Relaxed structures from a DFT study of an O vacancy near the interface of amorphous Al2O3 on ZnO(11-20)

They can include metastable forms and reference structures, such as a clean host or a free molecule. Learned potentials proposed many of the starting structures, and made any amorphous part.

A reaction's end (Al50H2O138Zn64, charge +2), relaxed in r2SCAN:
254
Lattice="11.2082 0 0 0 10.4233 0 0 0 24.4161" pbc="T T T"
Zn 7.5 2.718 0.22
O 3.924 7.172 0.506
O 9.695 1.743 0.587
Zn 3.809 5.173 0.595
O 7.559 10.06 0.582
Zn 9.552 10.216 0.582
O 7.545 4.612 0.705
Zn 1.972 7.922 0.746
O 3.772 2.092 0.843
Zn 1.855 2.624 0.781
O 1.857 4.622 0.75
O 9.465 7.28 0.847
Zn 7.638 7.931 0.772
O 1.992 9.818 0.827
Zn 3.736 0.086 0.913
Zn 9.304 5.246 0.927
O 6.713 2.097 2.188
Zn 10.34 2.54 2.244
Zn 6.616 5.223 2.227
Zn 4.808 7.83 2.211
Zn 6.726 0.145 2.275
O 4.715 4.667 2.277
O 6.661 7.217 2.317
O 4.873 9.816 2.332
Zn 1.018 10.42 2.348
O 1.031 1.982 2.391
Zn 4.873 2.701 2.373
O 10.403 4.535 2.378
Zn 1.033 5.241 2.447
O 1.115 7.193 2.433
Zn 10.477 7.832 2.413
O 10.37 9.786 2.356
Zn 7.618 2.666 3.81
Zn 3.894 0.013 3.923
O 3.904 1.994 3.945
O 9.469 1.991 3.939
O 7.581 4.635 3.908
Zn 3.863 5.258 3.926
O 3.918 7.233 3.895
Zn 7.614 7.835 3.867
O 7.606 9.815 3.906
Zn 9.476 0.017 3.955
Zn 2.025 2.592 3.963
O 2.024 4.57 3.999
Zn 9.458 5.197 3.977
O 9.471 7.184 4.012
Zn 2.058 7.868 3.986
O 2.023 9.833 3.996
Zn 6.681 0.054 5.494
O 6.705 2.017 5.494
Zn 4.834 2.643 5.533
Zn 10.444 2.609 5.52
Zn 6.682 5.221 5.514
Zn 4.824 7.845 5.514
Zn 10.499 7.812 5.545
Zn 1.083 0.011 5.592
O 1.097 1.983 5.607
O 4.815 4.622 5.556
O 10.428 4.586 5.59
Zn 1.093 5.188 5.601
O 1.123 7.171 5.601
O 6.691 7.208 5.564
O 4.839 9.81 5.553
O 10.418 9.787 5.595
Zn 7.896 7.99 6.781
Zn 3.879 0.029 7.119
Zn 7.706 2.539 7.065
O 7.665 4.566 7.111
Zn 9.569 0.017 7.242
O 3.905 1.992 7.156
O 9.563 1.979 7.198
Zn 2.022 2.603 7.217
O 2.027 4.581 7.233
Zn 3.882 5.2 7.169
Zn 9.543 5.18 7.227
O 3.899 7.188 7.159
O 9.546 7.173 7.22
Zn 1.982 7.804 7.216
O 2.034 9.777 7.213
O 7.653 9.846 7.155
Zn 6.721 4.623 8.74
Zn 6.746 0.014 8.809
O 6.762 2.024 8.777
Zn 4.824 2.53 8.772
Zn 10.498 2.57 8.827
O 4.827 4.562 8.798
Zn 10.471 7.79 8.848
Zn 4.42 7.97 8.799
O 4.865 9.821 8.752
Zn 1.116 10.405 8.843
O 1.163 1.96 8.878
O 10.449 4.549 8.852
Zn 1.116 5.158 8.876
H 6.726 6.993 8.875
O 1.134 7.149 8.884
O 10.457 9.759 8.863
H 6.827 7.735 8.983
O 7.683 4.502 10.349
Zn 3.882 0.007 10.393
O 3.993 1.97 10.42
Zn 7.764 2.477 10.439
O 3.967 7.123 10.429
O 2.061 9.706 10.403
O 7.682 9.761 10.384
O 9.62 1.86 10.453
Zn 2.107 2.561 10.517
O 2.052 4.551 10.487
Zn 3.919 5.13 10.455
Zn 9.562 5.095 10.53
O 9.568 7.1 10.454
Zn 2.048 7.745 10.519
Zn 9.617 10.308 10.573
Zn 7.97 7.987 11.049
O 4.912 9.717 11.882
Zn 6.817 5.084 12.04
O 6.805 1.844 12.065
Zn 10.675 2.364 12.052
Zn 4.901 2.515 12.105
O 10.551 4.341 12.084
O 4.921 4.528 12.079
Zn 10.535 7.572 12.149
Zn 4.879 7.746 12.092
O 1.34 1.77 12.161
Zn 1.182 5.058 12.246
O 10.557 9.566 12.2
Zn 1.221 10.234 12.178
Zn 6.76 10.269 12.208
O 1.253 7.125 12.261
O 6.728 7.054 12.315
O 8.044 4.119 13.117
O 8.141 9.15 13.064
O 9.22 6.469 13.176
O 2.692 9.382 13.215
O 9.317 1.505 13.408
O 3.766 1.592 13.386
O 2.502 4.148 13.369
O 3.775 6.772 13.41
Al 7.789 2.45 13.46
Al 4.17 10.309 13.498
Al 4.023 5.017 13.601
Al 2.31 7.739 13.621
Al 9.69 4.798 13.668
Al 7.884 7.506 13.69
Al 2.215 2.383 13.815
Al 9.604 9.899 13.91
O 5.669 9.994 14.309
O 0.572 2.862 14.355
O 0.206 5.536 14.371
O 11.109 0.225 14.604
O 6.797 2.013 14.831
O 9.885 8.272 14.844
Al 10.403 1.919 14.851
O 4.93 4.224 14.863
O 9.518 3.675 15.091
O 1.356 8.116 15.103
Al 11.147 7.057 15.2
Al 1.266 4.33 15.333
Al 6.802 0.289 15.392
O 7.482 7.294 15.386
O 8.55 10.362 15.471
O 2.45 0.38 15.676
O 2.528 2.977 15.747
O 2.725 5.54 15.713
Al 1.007 9.86 15.73
Al 6.17 3.225 15.973
Al 3.782 4.153 16.267
O 6.883 4.851 16.273
O 4.944 7.732 16.316
Al 8.942 7.726 16.335
Al 6.236 6.492 16.483
O 10.133 1.78 16.605
O 10.294 6.616 16.669
Al 9.962 3.535 16.812
Al 3.176 1.499 16.86
O 4.656 2.686 16.933
O 0.361 4.33 16.906
Al 3.42 6.753 16.986
O 6.316 0.082 17.052
Al 9.437 0.147 17.086
O 11.096 9.713 17.204
O 7.291 2.739 17.363
O 4.582 5.402 17.446
Al 5.014 9.12 17.637
O 1.717 6.826 17.735
O 8.7 8.802 17.679
O 3.918 0.058 17.844
Al 7.442 4.569 17.935
Al 0.18 5.901 18.018
O 7.209 6.597 18.011
Al 7.017 1.257 18.239
O 9.206 4.433 18.164
O 2.14 1.608 18.406
O 3.879 7.882 18.424
O 8.667 0.726 18.617
O 2.784 4.17 18.817
Al 7.58 8.104 18.889
Al 11.105 9.034 18.872
Al 4.506 4.51 19.031
Al 1.321 3.058 19.083
O 10.677 7.311 19.133
O 6.136 9.122 19.14
Al 2.821 0.16 19.199
O 6.26 4.18 19.232
Al 2.357 7.669 19.161
O 1.63 9.26 19.308
O 10.86 2.393 19.357
O 0.402 4.756 19.438
Al 9.968 3.95 19.767
O 6.274 1.484 19.917
Al 9.677 1.263 20.083
O 10.38 9.952 20.198
O 8.636 2.778 20.312
Al 6.96 3.137 20.524
O 2.169 6.654 20.494
O 8.146 7.739 20.507
Al 5.714 10.269 20.452
Al 2.301 4.818 20.657
Al 9.789 6.964 20.651
O 3.908 10.318 20.654
O 1.787 3.037 20.847
O 4.171 4.744 20.768
O 9.461 5.236 20.914
O 6.859 4.387 21.808
O 11.021 7.629 21.777
O 6.635 9.66 21.833
O 1.371 0.178 22.03
O 10.134 1.184 21.973
Al 10.87 9.937 21.965
Al 5.264 5.091 22.093
O 5.44 6.852 22.134
Al 7.088 7.789 22.113
Al 1.64 1.986 22.194
Al 1.59 7.091 22.152
Al 3.123 10.123 22.333
O 1.817 5.266 22.358
Al 8.624 4.945 22.509
O 2.911 8.282 22.538
O 3.286 1.587 22.725
O 8.457 6.793 22.8
O 8.761 3.298 23.111
Al 10.109 2.279 23.367
Al 4.56 7.93 23.393
O 0.665 2.81 23.483
O 4.612 4.181 23.497
O 10.167 9.221 23.451
O 6.111 1.58 23.63
O 10.283 5.314 23.595
Al 10.222 7.356 23.553
O 4.502 9.819 23.567
Al 6.35 10.169 23.597
Al 4.542 2.406 23.663
Al 0.826 5.044 23.757
O 6.368 8.257 23.803
O 0.863 6.97 23.92

A reaction's end (Al50H2O138Zn64, charge +2), relaxed in HSE06:
254
Lattice="11.2082 0 0 0 10.4233 0 0 0 24.4161" pbc="T T T"
Zn 7.561 2.697 0.226
O 3.964 7.16 0.489
O 9.682 1.739 0.557
Zn 3.854 5.155 0.593
O 7.574 10.035 0.594
Zn 9.569 10.202 0.558
O 1.882 4.624 0.729
O 7.582 4.579 0.73
Zn 2.011 7.916 0.745
O 3.797 2.084 0.824
Zn 1.872 2.619 0.756
O 9.493 7.273 0.803
Zn 7.657 7.914 0.793
O 2.019 9.813 0.805
Zn 3.763 0.075 0.908
Zn 9.337 5.238 0.879
O 6.716 2.082 2.211
Zn 10.348 2.533 2.23
Zn 4.834 7.814 2.228
Zn 6.732 0.134 2.29
O 4.734 4.657 2.285
Zn 6.647 5.196 2.25
O 6.688 7.201 2.329
O 4.878 9.804 2.335
O 10.385 9.779 2.331
Zn 1.036 10.412 2.328
O 1.042 1.98 2.362
Zn 4.878 2.688 2.382
O 10.41 4.535 2.357
Zn 1.043 5.232 2.436
O 1.129 7.187 2.409
Zn 10.485 7.823 2.395
Zn 7.616 2.648 3.844
Zn 3.898 0.004 3.938
Zn 9.482 0.003 3.939
O 9.473 1.982 3.914
O 7.585 4.623 3.947
Zn 3.868 5.242 3.942
O 3.917 7.222 3.895
Zn 7.623 7.826 3.905
O 7.609 9.81 3.919
O 3.9 1.99 3.952
Zn 2.018 2.588 3.952
O 2.017 4.571 3.998
Zn 9.463 5.192 3.967
O 9.49 7.18 3.992
Zn 2.052 7.854 3.987
O 2.023 9.824 3.98
Zn 6.686 0.052 5.518
O 6.702 2.022 5.528
Zn 10.419 2.6 5.517
Zn 4.812 7.838 5.525
O 1.079 1.976 5.584
Zn 4.822 2.622 5.564
O 4.8 4.606 5.581
O 10.414 4.583 5.596
Zn 1.082 5.196 5.605
Zn 6.67 5.207 5.552
O 1.126 7.18 5.614
O 6.682 7.198 5.575
Zn 10.484 7.809 5.558
O 4.835 9.809 5.563
O 10.414 9.788 5.587
Zn 1.083 10.421 5.583
Zn 7.798 7.931 6.912
Zn 7.628 2.618 7.145
Zn 3.889 0.012 7.164
Zn 9.529 0.022 7.217
O 3.902 1.994 7.203
O 9.495 1.992 7.172
Zn 2.025 2.602 7.176
O 2.015 4.581 7.237
O 7.593 4.631 7.221
Zn 3.88 5.188 7.21
Zn 9.499 5.171 7.222
O 3.937 7.179 7.196
O 9.508 7.165 7.203
Zn 2.041 7.802 7.228
O 2.03 9.778 7.205
O 7.638 9.813 7.166
Zn 4.897 7.843 8.732
O 4.853 9.775 8.75
O 1.113 1.97 8.82
O 6.719 1.965 8.785
Zn 4.843 2.571 8.823
Zn 10.444 2.567 8.786
Zn 6.657 5.164 8.823
Zn 10.41 7.793 8.825
O 10.442 9.766 8.847
Zn 1.101 10.411 8.812
Zn 6.714 10.404 8.809
O 10.418 4.548 8.859
O 4.803 4.585 8.877
Zn 1.09 5.159 8.868
O 1.077 7.15 8.853
H 6.555 7.111 9.089
O 3.908 7.173 10.348
O 9.501 1.867 10.387
Zn 2.118 2.569 10.379
Zn 7.66 2.598 10.373
O 7.577 4.596 10.417
O 9.43 7.11 10.406
Zn 2.001 7.813 10.417
O 7.693 9.659 10.358
O 2 9.759 10.43
O 3.977 1.917 10.472
O 2.047 4.57 10.499
Zn 9.482 5.111 10.5
Zn 3.912 10.329 10.482
Zn 9.531 10.3 10.516
Zn 3.928 5.14 10.556
Zn 7.571 7.751 10.702
H 4.377 7.78 10.979
O 5.065 9.252 11.585
Zn 10.531 2.392 11.945
O 1.213 1.821 12.007
O 6.75 1.83 12
Zn 10.441 7.612 12.016
Zn 6.677 10.239 11.967
O 10.508 4.351 12.054
Zn 1.09 10.248 12.145
Zn 4.856 2.509 12.164
O 4.872 4.566 12.204
Zn 1.113 5.14 12.202
Zn 6.775 5.177 12.188
O 1.195 7.19 12.173
O 10.365 9.583 12.239
O 6.836 7.153 12.497
O 8.02 4.093 13.157
O 9.321 6.49 13.216
Zn 5.181 8.197 13.228
O 2.592 9.462 13.232
O 9.323 1.547 13.389
O 3.595 1.668 13.444
Al 7.742 2.402 13.392
O 2.438 4.24 13.395
Al 2.051 2.501 13.462
O 3.727 6.868 13.476
Al 2.212 7.782 13.544
O 7.775 9.479 13.516
Al 9.687 4.778 13.651
Al 3.963 5.1 13.742
Al 8.075 7.634 13.791
Al 9.537 10.008 13.973
Al 3.644 0.086 14.196
O 0.227 5.539 14.339
O 0.605 2.857 14.357
O 5.267 9.876 14.382
O 11.146 0.251 14.565
O 6.692 1.855 14.692
O 9.66 8.311 14.816
Al 10.401 1.939 14.853
O 4.945 4.182 14.893
O 1.197 8.118 15.006
Al 6.863 0.055 15.132
O 9.556 3.669 15.089
Al 10.947 7.068 15.075
Al 1.343 4.344 15.285
O 7.459 7.149 15.354
O 8.66 0.168 15.543
O 2.854 5.523 15.648
O 2.581 0.268 15.657
Al 0.999 9.829 15.68
Al 6.133 3.069 15.892
O 2.48 2.999 15.968
Al 3.81 4.109 16.321
O 4.958 7.628 16.259
O 6.888 4.691 16.402
Al 6.271 6.375 16.522
O 10.32 1.842 16.636
O 10.264 6.623 16.635
Al 8.753 7.561 16.567
Al 10.123 3.586 16.762
O 0.429 4.456 16.832
O 6.375 10.237 16.84
Al 3.174 1.542 16.921
O 4.679 2.626 16.93
Al 3.497 6.721 16.959
Al 9.557 0.225 17.099
O 7.224 2.402 17.249
O 0.026 9.786 17.186
O 4.641 5.376 17.479
Al 5.077 9.086 17.548
O 1.819 6.831 17.69
O 8.942 8.894 17.719
O 3.985 0.05 17.821
O 7.376 6.961 17.813
Al 7.501 4.015 17.881
Al 0.262 5.936 17.958
O 9.21 4.276 18.108
Al 6.985 0.935 18.192
O 3.989 7.878 18.417
O 2.189 1.57 18.463
O 8.703 0.722 18.625
Al 11.142 9.028 18.818
O 2.86 4.138 18.855
Al 7.716 8.318 18.895
Al 4.585 4.465 19.042
Al 1.381 3.046 19.131
O 10.757 7.296 19.095
Al 2.446 7.649 19.136
O 6.264 9.34 19.087
Al 2.888 0.105 19.192
O 6.33 4.07 19.193
O 0.423 4.728 19.337
O 1.69 9.22 19.278
O 10.933 2.366 19.413
Al 10.021 3.927 19.726
O 6.317 1.46 19.916
Al 9.722 1.248 20.088
O 10.443 9.938 20.169
O 8.687 2.771 20.29
Al 7.012 3.072 20.536
O 2.237 6.623 20.461
O 8.204 7.778 20.481
Al 5.741 10.303 20.502
Al 9.842 6.964 20.61
Al 2.426 4.805 20.687
O 3.95 10.291 20.654
O 4.277 4.728 20.768
O 1.846 3.062 20.881
O 9.518 5.235 20.851
O 11.074 7.628 21.737
O 6.922 4.36 21.776
O 6.671 9.642 21.838
Al 10.913 9.915 21.938
O 1.414 0.16 22.009
O 10.147 1.147 21.959
Al 5.349 5.07 22.109
O 5.501 6.83 22.126
Al 1.642 7.096 22.115
Al 7.138 7.778 22.105
Al 1.689 1.96 22.191
Al 3.162 10.102 22.335
Al 8.701 4.934 22.447
O 1.897 5.284 22.359
O 2.971 8.267 22.505
O 3.339 1.56 22.707
O 8.512 6.771 22.74
O 8.829 3.308 23.081
Al 10.146 2.255 23.344
Al 4.609 7.911 23.384
O 10.195 9.209 23.417
O 0.702 2.734 23.472
O 4.671 4.156 23.488
Al 10.257 7.355 23.519
O 6.155 1.558 23.618
O 10.345 5.322 23.553
O 4.545 9.796 23.563
Al 6.387 10.145 23.607
Al 4.587 2.381 23.66
Al 0.885 5.109 23.749
O 6.419 8.233 23.787
O 0.906 6.995 23.882

A reaction's end (Al50H2O138Zn64, charge +2), relaxed in HSE06:
254
Lattice="11.2082 0 0 0 10.4233 0 0 0 24.4161" pbc="T T T"
Zn 7.54 2.705 0.201
O 9.695 1.746 0.548
O 3.95 7.163 0.479
Zn 3.836 5.16 0.576
O 7.572 10.041 0.571
Zn 9.565 10.213 0.551
Zn 1.871 2.619 0.745
O 1.873 4.619 0.719
O 7.578 4.592 0.695
Zn 1.999 7.913 0.726
O 3.791 2.085 0.814
O 9.488 7.277 0.804
Zn 7.652 7.915 0.758
O 2.014 9.809 0.798
Zn 3.755 0.077 0.888
Zn 9.332 5.244 0.887
O 6.721 2.083 2.182
Zn 10.354 2.531 2.22
Zn 6.64 5.199 2.216
Zn 4.83 7.816 2.206
Zn 6.733 0.133 2.265
O 10.415 4.531 2.349
O 4.733 4.656 2.262
O 6.682 7.2 2.297
O 4.88 9.804 2.31
O 10.383 9.781 2.324
Zn 1.034 10.41 2.318
O 1.045 1.976 2.351
Zn 4.882 2.688 2.357
Zn 1.046 5.233 2.422
O 1.128 7.187 2.403
Zn 10.488 7.826 2.386
Zn 7.627 2.649 3.807
Zn 3.901 0 3.908
Zn 9.485 -0.001 3.933
O 3.91 1.985 3.928
O 9.48 1.977 3.908
Zn 2.03 2.581 3.935
O 7.593 4.621 3.905
Zn 3.877 5.242 3.918
O 3.93 7.221 3.886
Zn 7.623 7.817 3.859
O 7.615 9.799 3.893
O 2.031 4.563 3.976
Zn 9.47 5.185 3.957
O 9.488 7.175 3.984
Zn 2.068 7.853 3.967
O 2.028 9.821 3.968
Zn 6.686 0.036 5.486
O 6.706 2 5.482
Zn 4.836 2.629 5.527
Zn 10.443 2.595 5.501
Zn 6.691 5.198 5.518
Zn 4.828 7.824 5.523
Zn 10.502 7.795 5.536
O 4.844 9.791 5.527
O 1.098 1.97 5.572
O 4.818 4.611 5.557
O 10.434 4.575 5.574
Zn 1.101 5.176 5.585
O 1.131 7.16 5.583
O 6.701 7.19 5.551
O 10.42 9.772 5.577
Zn 1.086 10.417 5.569
Zn 7.883 7.986 6.781
Zn 3.884 0.009 7.098
O 3.904 1.976 7.145
Zn 7.692 2.511 7.071
O 7.66 4.54 7.12
O 7.655 9.836 7.146
Zn 9.571 0.001 7.232
O 9.557 1.966 7.171
Zn 2.028 2.595 7.177
O 2.03 4.574 7.222
Zn 3.895 5.185 7.187
Zn 9.537 5.161 7.21
O 3.92 7.178 7.183
O 9.537 7.161 7.205
Zn 1.998 7.783 7.201
O 2.036 9.758 7.184
O 4.851 9.814 8.712
O 1.151 1.945 8.827
O 6.749 1.988 8.769
Zn 4.816 2.478 8.783
Zn 10.488 2.566 8.796
O 4.818 4.51 8.811
O 10.442 4.548 8.849
Zn 6.708 4.603 8.751
Zn 10.46 7.783 8.841
Zn 4.427 7.976 8.842
O 10.475 9.75 8.848
Zn 1.134 10.384 8.819
Zn 6.736 10.377 8.828
Zn 1.115 5.154 8.864
H 7.449 6.954 8.936
O 1.126 7.143 8.869
H 6.717 7.126 8.867
O 3.981 1.944 10.447
O 9.602 1.859 10.413
Zn 7.734 2.443 10.428
Zn 2.108 2.551 10.429
O 7.664 4.471 10.367
O 3.96 7.063 10.424
O 9.516 7.11 10.439
O 2.059 9.703 10.401
O 7.735 9.772 10.375
O 2.046 4.536 10.483
Zn 3.932 5.09 10.481
Zn 9.53 5.1 10.519
Zn 2.076 7.737 10.486
Zn 3.912 10.389 10.466
Zn 9.621 10.304 10.558
Zn 7.887 8.008 11.048
O 5.066 9.536 11.667
Zn 10.601 2.386 12.004
O 1.277 1.8 12.079
O 6.799 1.847 12.081
O 10.55 4.357 12.076
O 4.9 4.492 12.141
Zn 6.805 5.07 12.065
Zn 10.521 7.598 12.101
Zn 4.885 7.733 12.147
Zn 1.217 10.229 12.149
Zn 4.884 2.443 12.153
Zn 1.166 5.106 12.205
O 1.244 7.148 12.225
O 10.536 9.575 12.225
Zn 6.681 10.268 12.239
O 6.778 7.026 12.347
O 8.062 4.132 13.143
O 8.081 9.202 13.14
O 9.29 6.492 13.194
O 2.688 9.4 13.236
O 9.333 1.536 13.4
O 3.646 1.639 13.435
O 2.458 4.215 13.408
O 3.741 6.771 13.425
Al 7.796 2.46 13.453
Al 2.11 2.469 13.593
Al 2.278 7.741 13.593
Al 9.716 4.807 13.668
Al 4.014 5.032 13.653
Al 7.949 7.52 13.714
Al 9.581 9.895 13.955
Al 3.791 0.032 14.146
O 0.588 2.865 14.364
O 0.214 5.55 14.388
O 5.469 10.105 14.414
O 11.134 0.233 14.602
Al 10.404 1.925 14.84
O 6.769 2.023 14.797
O 4.933 4.239 14.915
O 9.767 8.281 14.923
O 9.548 3.679 15.093
O 1.288 8.112 15.061
Al 11.041 7.073 15.188
Al 1.319 4.348 15.315
O 7.448 7.201 15.34
Al 6.781 0.297 15.373
O 8.556 0.048 15.475
O 2.632 0.266 15.604
O 2.775 5.542 15.727
Al 1.038 9.836 15.69
O 2.513 2.974 15.86
Al 6.133 3.208 15.944
Al 3.774 4.152 16.329
O 4.942 7.713 16.331
O 6.888 4.798 16.4
Al 6.251 6.468 16.509
Al 8.794 7.583 16.512
O 10.211 1.804 16.604
O 10.274 6.581 16.69
Al 10.075 3.557 16.779
Al 3.197 1.535 16.886
O 0.426 4.371 16.893
O 4.674 2.686 16.96
Al 3.463 6.757 17.001
O 6.35 10.4 17.037
Al 9.508 0.172 17.061
O 0.016 9.784 17.181
O 7.254 2.56 17.305
O 4.63 5.42 17.483
Al 5.047 9.105 17.641
O 1.765 6.847 17.722
O 8.926 8.893 17.716
O 3.941 0.058 17.829
O 7.401 6.936 17.808
Al 7.501 4.202 17.914
Al 0.236 5.917 17.999
O 9.228 4.336 18.134
Al 7.022 1.123 18.259
O 2.157 1.585 18.401
O 3.921 7.896 18.458
O 8.705 0.735 18.613
O 2.839 4.15 18.803
Al 11.103 9.034 18.817
Al 7.696 8.297 18.892
Al 4.559 4.49 19.03
Al 1.363 3.055 19.081
O 10.733 7.303 19.122
Al 2.84 0.134 19.187
O 6.318 4.134 19.222
Al 2.381 7.675 19.162
O 6.192 9.209 19.156
O 1.642 9.253 19.299
O 10.91 2.386 19.376
O 0.435 4.746 19.403
Al 10.014 3.94 19.749
O 6.306 1.475 19.937
Al 9.718 1.258 20.073
O 10.409 9.945 20.173
O 8.67 2.777 20.287
O 2.205 6.636 20.477
O 8.191 7.775 20.487
Al 5.719 10.288 20.491
Al 7.003 3.11 20.55
Al 9.82 6.967 20.627
O 3.921 10.317 20.645
Al 2.359 4.812 20.653
O 1.841 3.041 20.836
O 4.225 4.734 20.754
O 9.491 5.238 20.871
O 6.892 4.38 21.795
O 11.052 7.625 21.753
O 6.662 9.656 21.834
O 10.153 1.17 21.948
Al 10.897 9.927 21.935
O 1.394 0.173 22.008
Al 5.304 5.083 22.088
O 5.473 6.842 22.114
Al 1.617 7.086 22.127
Al 7.116 7.787 22.093
Al 1.67 1.974 22.171
O 1.857 5.266 22.342
Al 3.139 10.111 22.325
Al 8.672 4.945 22.472
O 2.941 8.274 22.511
O 3.311 1.571 22.707
O 8.489 6.785 22.754
O 8.8 3.3 23.066
Al 10.136 2.271 23.334
Al 4.588 7.92 23.372
O 10.19 9.218 23.418
O 0.689 2.78 23.451
O 4.643 4.164 23.474
Al 10.248 7.359 23.52
O 4.527 9.806 23.544
O 6.136 1.566 23.608
Al 4.568 2.39 23.645
O 10.316 5.314 23.555
Al 6.372 10.154 23.592
Al 0.857 5.067 23.734
O 6.394 8.242 23.778
O 0.888 6.972 23.887
